Within r2SCAN+rVV10, orthorhombic ScZrTe4Br in Pmm2 is found to have a calculated energy band gap of 0.00 eV.